{"formula": "CoGaGe", "sg": "Pnma", "xc": "DFT-LDA", "formation energy from the elements [eV/atom]": -0.2}
{"formula": "In3FeIr4O14", "sg": "R-3m", "xc": "HSE06 hybrid DFT", "remark": "doubtful", "calculated Eg [eV]": 0.0}
{"formula": "ZrCoNiZn", "sg": "F-43m", "case": "(110) surface, 8.5 Å film", "xc": "DFT (PBEsol)", "electronic density of states near the Fermi level (within about 0.2 eV) [states/eV per atom]": 0.699}
{"formula": "LaMn2SiN", "sg": "Cmcm", "case": "(100) surface plane, d_slab = 3.8 Å", "xc": "r²SCAN+SOC", "remark": "not the ground state; doubtful", "vacuum work function [eV]": 3.1}
{"formula": "YCoGe2", "sg": "Cmcm", "case": "(100) surface plane, d_slab = 10.2 Å", "xc": "r2SCAN meta-GGA", "surface formation energy [J m⁻²]": 1.5}
{"formula": "Ti5Co3", "sg": "P63/mcm", "case": "neutral native Ti interstitial, periodic cell with 32 atoms", "xc": "HSE06 hybrid DFT", "electronic density of states near the Fermi level (within about 0.4 eV) [states/eV per atom]": 0.600}
{"formula": "Ba2Ir2BGe2", "sg": "C2/m", "case": "neutral B on the Ir site, periodic cell with 28 atoms", "xc": "rev-vdW-DF2", "electronic density of states near the Fermi level (within about 0.4 eV) [states/eV per atom]": 0.339}
{"formula": "Fe8Al2Si", "sg": "C2/m", "case": "(001) surface plane, d_slab = 15.8 Å", "xc": "HSE06 hybrid DFT", "electronic density of states near the Fermi level (within about 0.2 eV) [states/eV per atom]": 0.287, "degree of spin polarisation around EF [%]": -10.04, "largest local magnetic moment (spin contribution) [Bohr magnetons]": 3.111}